{"formula": "Sr6ZnHf(BO3)6", "sg": "R-3", "xc": "r²SCAN", "heat of formation [eV/atom]": -3.0}